{"formula": "gas-phase reaction SiH3(NHtBu) → SiH3(NH2) + Me2C=CH2", "xc": "transition-state theory on CCSD(T)//PBE0-D3(BJ)", "remark": "not checked against measurements", "log10 of the high-pressure-limit unimolecular rate constant k∞ in s⁻¹ at 200 °C": -19.4, "log10 of the high-pressure-limit unimolecular rate constant k∞ in s⁻¹ at 300 °C": -13.6, "log10 of the high-pressure-limit unimolecular rate constant k∞ in s⁻¹ at 400 °C": -9.5}
{"formula": "gas-phase reaction GeCl3(NHiPr) → GeCl3(NH2) + propene", "xc": "transition-state theory on ωB97M-V//PBE0-D3(BJ)", "remark": "not checked against measurements", "log10 of the high-pressure-limit unimolecular rate constant k∞ in s⁻¹ at 200 °C": -18.3, "log10 of the high-pressure-limit unimolecular rate constant k∞ in s⁻¹ at 300 °C": -12.7, "log10 of the high-pressure-limit unimolecular rate constant k∞ in s⁻¹ at 400 °C": -8.8}
{"formula": "gas-phase reaction Se(NEt2)2 → Se(NHEt)(NEt2) + C2H4", "xc": "transition-state theory on PBE0-D3(BJ)", "remark": "not checked against measurements", "log10 of the high-pressure-limit unimolecular rate constant k∞ in s⁻¹ at 200 °C": -15.1, "log10 of the high-pressure-limit unimolecular rate constant k∞ in s⁻¹ at 300 °C": -10.1, "log10 of the high-pressure-limit unimolecular rate constant k∞ in s⁻¹ at 400 °C": -6.6}
{"formula": "gas-phase reaction SbH2(OEt) → SbH3 + MeCHO", "xc": "transition-state theory on ωB97M(2)//PBE0-D3(BJ)", "remark": "not checked against measurements", "log10 of the high-pressure-limit unimolecular rate constant k∞ in s⁻¹ at 200 °C": -12.4, "log10 of the high-pressure-limit unimolecular rate constant k∞ in s⁻¹ at 300 °C": -7.8, "log10 of the high-pressure-limit unimolecular rate constant k∞ in s⁻¹ at 400 °C": -4.6}
{"formula": "gas-phase reaction GeH3(OSiMe3) → GeH2 + SiMe3(OH)", "xc": "transition-state theory on CCSD(T)//PBE0-D3(BJ)", "remark": "not checked against measurements", "log10 of the high-pressure-limit unimolecular rate constant k∞ in s⁻¹ at 200 °C": -14.2, "log10 of the high-pressure-limit unimolecular rate constant k∞ in s⁻¹ at 300 °C": -9.4, "log10 of the high-pressure-limit unimolecular rate constant k∞ in s⁻¹ at 400 °C": -6.0}
{"formula": "gas-phase reaction AsH2(OEt) → AsH3 + MeCHO", "xc": "transition-state theory on CCSD(T)//PBE0-D3(BJ)", "remark": "not checked against measurements", "log10 of the high-pressure-limit unimolecular rate constant k∞ in s⁻¹ at 200 °C": -18.8, "log10 of the high-pressure-limit unimolecular rate constant k∞ in s⁻¹ at 300 °C": -13.1, "log10 of the high-pressure-limit unimolecular rate constant k∞ in s⁻¹ at 400 °C": -9.1}
{"formula": "gas-phase reaction BMe2(NiPr2) → BHMe2 + iPrN=CMe2", "xc": "transition-state theory on r2SCAN-D4//PBE0-D3(BJ)", "remark": "not checked against measurements", "log10 of the high-pressure-limit unimolecular rate constant k∞ in s⁻¹ at 200 °C": -8.1, "log10 of the high-pressure-limit unimolecular rate constant k∞ in s⁻¹ at 300 °C": -4.3, "log10 of the high-pressure-limit unimolecular rate constant k∞ in s⁻¹ at 400 °C": -1.6}
{"formula": "the gas-phase reaction SnMe3(NHEt) → SnMe3(NH2) + C2H4", "xc": "transition-state theory on CCSD(T)//PBE0-D3(BJ)", "remark": "not checked against measurements", "log10 of the high-pressure-limit unimolecular rate constant k∞ in s⁻¹ at 200 °C": -15.5, "log10 of the high-pressure-limit unimolecular rate constant k∞ in s⁻¹ at 300 °C": -10.4, "log10 of the high-pressure-limit unimolecular rate constant k∞ in s⁻¹ at 400 °C": -6.9}
{"formula": "the gas-phase reaction Ti(NiPr2)(OMe)3 → TiH(OMe)3 + iPrN=CMe2", "xc": "transition-state theory on ωB97M-V//PBE0-D3(BJ)", "remark": "not checked against measurements", "log10 of the high-pressure-limit unimolecular rate constant k∞ in s⁻¹ at 200 °C": -6.5, "log10 of the high-pressure-limit unimolecular rate constant k∞ in s⁻¹ at 300 °C": -3.1, "log10 of the high-pressure-limit unimolecular rate constant k∞ in s⁻¹ at 400 °C": -0.6}
{"formula": "the gas-phase reaction Sb(NEtMe)3 → Sb(NHMe)(NEtMe)2 + C2H4", "xc": "transition-state theory on CCSD(T)//PBE0-D3(BJ)", "remark": "not checked against measurements", "log10 of the high-pressure-limit unimolecular rate constant k∞ in s⁻¹ at 200 °C": -15.5, "log10 of the high-pressure-limit unimolecular rate constant k∞ in s⁻¹ at 300 °C": -10.5, "log10 of the high-pressure-limit unimolecular rate constant k∞ in s⁻¹ at 400 °C": -6.9}
{"formula": "gas-phase reaction TiCp2(OiPr)2 → TiCp2H(OiPr) + Me2CO", "xc": "transition-state theory on ωB97M-V//PBE0-D3(BJ)", "remark": "not checked against measurements", "log10 of the high-pressure-limit unimolecular rate constant k∞ in s⁻¹ at 200 °C": -10.4, "log10 of the high-pressure-limit unimolecular rate constant k∞ in s⁻¹ at 300 °C": -6.3, "log10 of the high-pressure-limit unimolecular rate constant k∞ in s⁻¹ at 400 °C": -3.5}
{"formula": "the gas-phase reaction Al(OEt)3 → Al(OH)(OEt)2 + C2H4", "xc": "transition-state theory on CCSD(T)//PBE0-D3(BJ)", "remark": "not checked against measurements", "log10 of the high-pressure-limit unimolecular rate constant k∞ in s⁻¹ at 200 °C": -15.9, "log10 of the high-pressure-limit unimolecular rate constant k∞ in s⁻¹ at 300 °C": -10.6, "log10 of the high-pressure-limit unimolecular rate constant k∞ in s⁻¹ at 400 °C": -6.9}
{"formula": "gas-phase reaction SiH3(OH) → SiH2 + H2O", "xc": "transition-state theory on r2SCAN-D4//PBE0-D3(BJ)", "remark": "not checked against measurements; the saddle lies below the separated products", "log10 of the high-pressure-limit unimolecular rate constant k∞ in s⁻¹ at 200 °C": -21.4, "log10 of the high-pressure-limit unimolecular rate constant k∞ in s⁻¹ at 300 °C": -15.3, "log10 of the high-pressure-limit unimolecular rate constant k∞ in s⁻¹ at 400 °C": -11.0}
{"formula": "gas-phase reaction SnCl3(NEtMe) → SnHCl3 + MeN=CHMe", "xc": "transition-state theory on PBE0-D3(BJ)", "remark": "not checked against measurements", "log10 of the high-pressure-limit unimolecular rate constant k∞ in s⁻¹ at 200 °C": -10.5, "log10 of the high-pressure-limit unimolecular rate constant k∞ in s⁻¹ at 300 °C": -6.4, "log10 of the high-pressure-limit unimolecular rate constant k∞ in s⁻¹ at 400 °C": -3.4}
{"formula": "gas-phase reaction MgEt2 → MgHEt + C2H4", "xc": "transition-state theory on ωB97M-V//PBE0-D3(BJ)", "remark": "not checked against measurements", "log10 of the high-pressure-limit unimolecular rate constant k∞ in s⁻¹ at 200 °C": -2.7, "log10 of the high-pressure-limit unimolecular rate constant k∞ in s⁻¹ at 300 °C": 0.0, "log10 of the high-pressure-limit unimolecular rate constant k∞ in s⁻¹ at 400 °C": 2.0}
{"formula": "the gas-phase reaction BiH2(SMe) → BiH + MeSH", "xc": "transition-state theory on ωB97M-V//PBE0-D3(BJ)", "remark": "not checked against measurements; the products need a change of spin", "log10 of the high-pressure-limit unimolecular rate constant k∞ in s⁻¹ at 200 °C": -0.3, "log10 of the high-pressure-limit unimolecular rate constant k∞ in s⁻¹ at 300 °C": 2.1, "log10 of the high-pressure-limit unimolecular rate constant k∞ in s⁻¹ at 400 °C": 3.8}